First-principles data

With N12, we obtain for a (100)-oriented IrCs2Cl4Br2 surface (I4/mmm, tetragonal) (14.8 Å thick layer) (remark: doubtful: it includes the strain energy of another functional's geometry) a surface energy of 0.05 J/m2. Calculations on a (100)-oriented Mo5Sc surface (C2/m, monoclinic) (4.8 Å thick layer) with MACE-MPA-0 (machine-learned potential) yield a surface energy of 3.27 J/m2. With vdW-DF3-opt1, we obtain for the (101) surface of Ba3Y2O6 (I4/mmm) (8.5 Å film) (remark: doubtful: it includes the strain energy of another functional's geometry) a surface energy of 0.77 J/m2. Calculations on the (100) surface of CaGa2Al2 (P4/nmm) (6.4 Å film) with WC (remark: doubtful: it includes the strain energy of another functional's geometry) yield a surface energy of 0.88 J/m2. With HISS, we obtain for a (001)-oriented Mo5W6Nb surface (Immm, orthorhombic) (20.1 Å thick layer) (remark: doubtful: it includes the strain energy of another functional's geometry) a surface energy of 3.86 J/m2. Calculations on the (11-20) surface of AgCu2 (P3112) (8.4 Å film) with mBEEF (remark: doubtful: it includes the strain energy of another functional's geometry) yield a surface energy of 1.09 J/m2. With HISS+SOC, we obtain for the (110) surface of ScNbO4 (C2/m) (11.1 Å film) (remark: doubtful: it includes the strain energy of another functional's geometry) a surface energy of 0.80 J/m2. Calculations on the (100) surface of Cd4HgSeTe4 (Imm2) (9.1 Å film) with Stillinger-Weber (force field) yield a surface energy of 0.57 J/m2. With DFT (PBEsol), we obtain for the (11-20) surface of CaHSBr (P63mc) (10.8 Å film) a surface energy of 0.33 J/m2. With SG4, we obtain for the (010) surface of Pd2B (Pnnm) (10.2 Å film) (remark: doubtful: it includes the strain energy of another functional's geometry) a surface energy of 1.91 J/m2. With PBEsol+D3(BJ), we obtain for the (100) surface of AlSb (P42/mnm) (11.2 Å film) (remark: doubtful: it includes the strain energy of another functional's geometry) a surface energy of 0.56 J/m2. With HISS+SOC, we obtain for a (110)-oriented In2RhIr surface (Fm-3m, cubic) (4.5 Å thick layer) (remark: doubtful: it includes the strain energy of another functional's geometry) a surface energy of 1.55 J/m2. With optB88-vdW, we obtain for the (010) surface of Hf2N (Pnnm) (13.6 Å film) (remark: doubtful: it includes the strain energy of another functional's geometry) a surface energy of 2.70 J/m2. Calculations on a (11-20)-oriented PtCaAs surface (P-6m2, hexagonal) (6.3 Å thick layer) with DFT-LDA (remark: doubtful: it includes the strain energy of another functional's geometry) yield a surface energy of 1.30 J/m2. With DFT (PBEsol), we obtain for a (110)-oriented AlPtCoMn surface (F-43m, cubic) (4.2 Å thick layer) a surface energy of 2.12 J/m2. Calculations on a (11-20)-oriented TaCaN2 surface (R-3m, rhombohedral) (9.4 Å thick layer) with HSE06 hybrid DFT (remark: doubtful: it includes the strain energy of another functional's geometry) yield a surface energy of 1.85 J/m2.